Calculated properties

HSE06 gives N on As's site next to Si on Ga's site in zinc-blende GaAs in F-43m (charge 0, spin 1/2, about Cs symmetry, nucleus: N with 1 Si at 1.83 Å and 3 Ga at 2.14 to 2.16 Å, part of the defect, 1.83 Å from the atom with the most spin) (remark: this charge is never the stable one; probably depends on the cell's size) a l = 1 component of the spin population in the atom's PAW sphere of -0.006 electrons. PBEsol on rescaled r2SCAN geometries gives the Ir_Cu-H_i pair in cubic copper in Fm-3m (108-site supercell, pair separation 4.00 Å, 1 common host neighbor, H coordinated by 6 Cu) (remark: not checked against measurements) a binding energy (positive for attraction) of 0.024 eV. HSE06 predicts that Pt on Ti's site in tetragonal SrTiO3 in I4/mcm (net spin 0 μB at charge 0 and 1 μB at charge -1) (remark: depends on the cell's size; may include a distortion of the host itself) has a ΔQ (0/-1) of 2.94 amu^½ Å and a maximum atomic displacement between charge states 0 and -1 of 0.26 Å. HSE06 on r2SCAN geometries gives an O atom (bonded to 2 In and 1 Zn; to 3 In and 1 Zn without the defect; 2.15 Å from the defect) at an O vacancy (charge +2; the missing O was bonded to 2 In and 1 Zn; nearest metals Zn at 2.1 Å, In at 2.5 Å, In at 2.5 Å, Zn at 2.6 Å and In at 3.4 Å) in amorphous In-Zn oxide (In:Zn = 5:1) (remark: such values missed their lab check; a learned potential made the glass; the sign means little, as η is near 1) a nuclear quadrupole coupling constant C_Q of ¹⁷O of -3.60 MHz. harmonic transition-state theory on optB88-vdW//rev-vdW-DF2 gives the reaction SiH3CH3* → CH3* + SiH3* on Ru/Si-terminated CsCl-type RuSi(110) precovered with 14.4 Si per nm² (0.97 nm² cell) (remark: the same calculation in rev-vdW-DF2 missed its lab check on clean surfaces' barriers) a log10 of the forward rate constant in s⁻¹ at 200 °C of -10.3, a log10 of the forward rate constant in s⁻¹ at 300 °C of -6.6, a log10 of the forward rate constant in s⁻¹ at 400 °C of -3.9 and a reactive sticking coefficient at 300 °C (log10) of -18.3. r²SCAN predicts that MgZnO2 (Pmc2₁) with Sn replacing 3.12% of the Mg atoms, a dopant density of 6.6×10²⁰ cm⁻³ (long-range-ordered alloy, regularly spaced neutral dopants, constrained to the pristine r2SCAN cell, no SO coupling) (remark: not checked against measurements) has an energy of the lowest VBM-derived level in the doped crystal relative to the undoped VBM of -0.255 eV, a SW of the lowest VBM sublevel of 7 %, a shift of the second-lowest VBM sublevel (doped − undoped) of -0.012 eV, a spectral weight carried by the second-lowest component of the split valence band maximum of 64 %, a doping-induced shift of the third-lowest split valence band edge level of 0.118 eV and a third-lowest split VB-edge level spectral weight of 20 %. ωB97X-D3(BJ) predicts that the gas-phase protolysis Ir(EtCp)(CO)2 + HCl → IrCl(CO)2 + EtCpH (EtCpH: 1-ethylcyclopentadiene) has a r(Ir–C) of the reacting bond in the first reactant of 2.23 Å, a Mayer bond order in reactant 1 of the Ir–C bond involved in the reaction of 1.79, a Hirshfeld partial charge on the Ir atom of the first reactant of 0.04 e, a d(H–Cl) of the reacting bond in the second reactant of 1.28 Å and a Mayer bond order in reactant 2 of the H–Cl bond involved in the reaction of 0.99. ωB97M-V/SMD//B3LYP-D4 predicts that the hafnium silicate model compound SiF3-OHf(OH)3 undergoing Si–O cleavage by HF2⁻ in aqueous medium (3 added explicit waters, c(etchant) = 1 mol/L, along the associative path) (remark: this method missed its lab check; the metal has fewer neighbors than in many solids, so may react far more easily than its film; the metal may hold too few waters; forms with a further bridge, which can be much lower, were left out) has a gas-phase ΔE_el part of the activation Gibbs energy at 25 °C of 18.5 kJ/mol, a continuum solvation contribution to the Gibbs energy of activation at 25 °C of 51.3 kJ/mol, a ZPE contribution to ΔG‡ at 25 °C of -8.0 kJ/mol, a thermal enthalpy part of the Gibbs energy barrier at 25 °C of 2.6 kJ/mol and a −TΔS contribution to ΔG‡ at 25 °C of -8.6 kJ/mol. HSE06 on r2SCAN geometries predicts that a Ga atom (neighbours O at 1.82, 1.83 and 1.84 Å; nearest metal Ga at 2.80 Å; 1.68 Å from the defect) at an O vacancy with one H 2.5 Å away (charge 0; as H on metal; the missing O was bonded to 2 Ga and 1 Zn; the metals nearest to the vacant site are Ga at 1.7 Å, Ga at 1.8 Å, Zn at 2.4 Å, Ga at 2.9 Å and Ga at 3.1 Å) in amorphous Ga-Zn oxide (Ga:Zn = 5:1) (remark: not checked against measurements; a learned potential made the glass; this method's Ga and In couplings were 30 to 70% too small in two measured radicals; the isotropic part lacks core polarization; this form is never the stable one in HSE06) has an A_iso(⁶⁹Ga) of 531 MHz, a ⁶⁹Ga principal hyperfine coupling (smallest in magnitude) of 475 MHz, an intermediate-magnitude principal value of the ⁶⁹Ga hyperfine tensor of 480 MHz and a gallium-69 principal hyperfine parameter A of largest magnitude of 637 MHz. r²SCAN gives Cd incorporated on the Ga sublattice in gallium nitride (charge -1, atom: N with 3 Ga at 1.89 to 1.90 Å and 1 Cd at 2.18 Å, 2.2 Å from the defect) a net Bader charge on N in the ground state of -1.59 e and a defect-induced change in the Bader charge on nitrogen of 0.02 e. r2SCAN on r2SCAN+rVV10 geometries predicts that an O atom (in ClMoO2; bonded to Mo; one of 2 alike) of the adsorbed product of the step Ge-H* + MoO2Cl2 → Ge-MoO2Cl* + HCl on Ge(111) with a full monolayer of H, one bound to each top Ge atom (surface coverage 0.80 nm⁻²) (remark: the product may have lower forms; less sure, as electrons probably drifted into a level that the hole pulls down) has a q_Bader(O) with the core hole (hole charge included) of -0.55 e and an adsorbate Bader electron gain in the core-hole state (overstates charge transfer) of 0.58. rev-vdW-DF2 predicts that MoOCl4* dissociation to MoCl4* + O* on CH3/Mo(110) with 7.1 CH3 species/nm² (cell cross-section 1.12 nm^2) (remark: this method missed its lab check on clean surfaces' barriers; the barrier may be too high, as the path starts above the reactants' lowest state; the layer rearranges into a higher form than its reference, and a lower one may exist; any barrier to entering the layer is left out) has a transition-state energy referenced to the vapour-phase reactant of -2.22 eV. r2SCAN on r2SCAN+rVV10 geometries predicts that a polar o-phase (Pca21) HfO2 (010) film with 6 layers of metal ions and vacuum on both sides (polar axis c, bare 2×1 supercell (53 Å²), 2 Al_Hf and 1 V_O in the middle layers) (remark: not checked against measurements; the doped film is only metastable) has an energy of solution with corundum consumed and monoclinic HfO2 released of 0.618 eV per Al. DD-PBE0 predicts that F on O's site in amorphous Ga-Zn oxide (Ga:Zn = 1:1) (remark: a learned potential made the glass; not checked against measurements) has a standard deviation σ of the site-resolved reaction energies for filling oxygen vacancies of charge 0 from ½F2 to give defects of charge +1 with the Fermi level at the bottom of the conduction band of 0.38 eV and a standard deviation σ of the site-resolved reaction energies for filling oxygen vacancies of charge +2 from ½F2 to give defects of charge +1 with the Fermi level at the bottom of the conduction band of 0.53 eV. vdW-DF2 predicts that GaMe3 adsorbed on bare Au(111) (coverage 0.86 per nm², reacted: split into GaC2H6 (on Au) and CH3 (on Au), 1 Ga-C bond opened) (remark: the same calculation in r2SCAN+rVV10 missed its lab check; the product may have another structure in this method; the real surface's reconstruction is left out; other products may be lower) has an energy change on reactive adsorption of the gas-phase molecule (negative if exothermic) of -0.78 eV. LAK on r2SCAN geometries gives an In atom (bonded to 6 O; 3.64 Å from the defect) at an O vacancy holding one H (charge -1; as H on metal; the missing O was bonded to 4 Zn; nearest metals Zn at 1.9 Å, Zn at 1.9 Å, Zn at 2.0 Å, Zn at 2.5 Å and In at 3.0 Å) in amorphous indium zinc oxide with an atomic In:Zn ratio of 1:5 (remark: such values missed their lab check, which had only other elements; a learned potential made the glass; it may ionize in a larger cell; metals trap two of the electrons, and in HSE06 such forms are almost never as stable as charge +1; the sign means little, as η is near 1) a ¹¹⁵In quadrupolar coupling constant C_Q of -188 MHz. r2SCAN+rVV10 gives the ligand transfer Cl* + HCOOH → HCOO* + HCl, which hands HCOO to a top Hf atom (originally bonded to 4 O and 3 Cl) on Cl-terminated (-111) surface of monoclinic HfO2 with 9.2 Cl atoms per nm² (1.31 nm^2 surface supercell) (remark: a far lower form of the product probably exists; includes the strain of a crowded layer; the product has a lower form) a zero-point correction to ΔE_r, non-interacting reactants to non-interacting products of -0.14 eV. r2SCAN-D4//ωB97X-D3(BJ) predicts that the oxidative addition reaction MoBr4 + CH4 → MoH(CH3)Br4 in the gas phase (remark: the same calculation in ωB97M-V missed its lab check on transition metals' reaction enthalpies) has a molar reaction enthalpy Δ_rH at T = 298 K of 189.1 kJ/mol. HSE06+D3(BJ) predicts that an O dangling bond (backed by one Al) with added H near the interface of amorphous Al2O3 on monolayer MoS2 (0.3 Å from interface 2 on the amorphous Al2O3 side) (remark: one site in one model; includes a wider rearrangement of the stack; a lower structure may be missing; a form with H as a separate proton is probably lower; not checked against measurements) has a binding energy (positive if bound) relative to interstitial H 6.5 Å into the amorphous Al2O3 (Fermi level at the VBM of monolayer MoS2) of -1.05 eV. HISS gives Cr incorporated on the La sublattice in hexagonal lanthanum oxide (total spin moment of 3 μB in the 0 charge state and 4 μB in the -1 charge state) (remark: one vibration describes it poorly; such values missed their lab check) a Huang-Rhys parameter for charge state 0, from the relaxed geometry of charge state -1 of 47, a 1D effective phonon energy ħΩ, charge 0, 0/-1 CCD of 36 meV, a Huang-Rhys parameter for charge state -1, from the relaxed geometry of charge state 0 of 78 and a 1D effective phonon energy ħΩ, charge -1, 0/-1 CCD of 24 meV. r2SCAN+rVV10 gives NiAl (110) surface, bare before adsorption, with 17.3 × 10¹⁴ N atoms/cm² adsorbed (0.92 nm^2 surface supercell) (remark: a rebuilt layer, which a real surface needn't reach; r2SCAN+rVV10's magnetism here may be an artefact) a pre-modification mean Bader charge of surface Ni that becomes bonded to 1 added N of -1.76 e and a mean interatomic distance, prior to modification, along the Ni–Al back bonds that stay intact, for surface Ni binding 1 added N of 2.463 Å. r2SCAN+rVV10//rev-vdW-DF2 gives Hf(N(CH3)2)2(Cp)* → Hf(N(CH3)2)2* + (Cp)* on the Hf/N-terminated HfN(100) surface (remark: the same calculation in rev-vdW-DF2 missed its lab check; the barrier may be too low, as DFT didn't follow the whole path; a much lower path may exist; DFT didn't follow the whole path) a barrier height from the adsorbed reactant to the transition state of 1.19 eV. r²SCAN gives an O atom (bonded to 3 Ga; 3.13 Å from the defect) at an O vacancy holding one H (charge -1; as H on metal; the missing O was bonded to 3 Ga; nearest metals Ga at 1.4 Å, Ga at 1.5 Å, Ga at 2.6 Å, Ga at 2.8 Å and Ga at 3.4 Å) in amorphous Ga2O3 (remark: such values missed their lab check; a learned potential made the glass; the structure isn't a minimum in HSE06; metals trap two of the electrons) a nuclear quadrupole coupling constant C_Q of ¹⁷O of 5.02 MHz and an EFG asymmetry parameter η of 0.46. harmonic transition-state theory on rev-vdW-DF2 gives the reaction Mo(NH3)P(PF3)3* → Mo(NH3)(PF3)3* + P* on Mo/N-terminated β-Mo2N(001) (remark: this method missed its lab check on barriers; the barrier may be too low, as DFT didn't follow the whole path) a log10 of the forward rate constant in s⁻¹ at 200 °C of 9.4, a log10 of the forward rate constant in s⁻¹ at 300 °C of 9.8, a log10 of the forward rate constant in s⁻¹ at 400 °C of 10.1 and a log10 of the reverse rate constant in s⁻¹ at 300 °C, per site at unit coverages of 4.7.